formula; case; functional; remark; result
the gas-phase ion-pair formation e⁻ + Fe(NO)2 → Fe(NO)⁺ + NO⁻ + e⁻; -; r2SCAN-D4//ωB97X-D3(BJ); not checked against measurements; thermochemical threshold Eth(0 K) 9.69 eV
a-InGaZnO (In:Ga:Zn = 1:3:6); "O atom (bonded to 1 Ga and 3 Zn; 3.81 Å from the defect) at an O vacancy (charge +2; the missing O was bonded to 1 Ga and 3 Zn; nearest metals Zn at 2.1 Å, Ga at 2.3 Å, Zn at 2.5 Å, Zn at 2.6 Å and Zn at 3.1 Å)"; r2SCAN; "such values missed their lab check; a learned potential made the glass; includes a lasting rearrangement of the glass"; "oxygen-17 quadrupolar coupling C_Q 2.58 MHz; quadrupolar asymmetry 0.80"
vapor-phase conversion of TiI₄ and SiH(CH₃)₃ into TiHI₃ and SiI(CH₃)₃ by exchange of ligands; -; transition-state theory with Eckart tunneling on PBE0-D3(BJ)//ωB97X-D3(BJ); not checked against measurements; "log₁₀ of the rate coefficient in cm³ molecule⁻¹ s⁻¹ at 100 °C in the high-pressure limit -25.5; log₁₀ of the rate coefficient in cm³ molecule⁻¹ s⁻¹ at 200 °C in the high-pressure limit -23.2; log₁₀ of the rate coefficient in cm³ molecule⁻¹ s⁻¹ at 300 °C in the high-pressure limit -21.7; log₁₀ of the rate coefficient in cm³ molecule⁻¹ s⁻¹ at 400 °C in the high-pressure limit -20.6"
one Cr atom on suspended single-layer 1H-MoS₂ with two vertically aligned S vacancies, one per face; -; HSE06+rVV10 on r2SCAN+rVV10 geometries; "the same calculation in r2SCAN+rVV10 missed its lab check; the top is a crossing of two electronic states"; "relative energy of the permeation transition state (reference: isolated atom) 0.94 eV; energy of the penetration transition state referenced to the adatom on the pristine sheet 2.16 eV"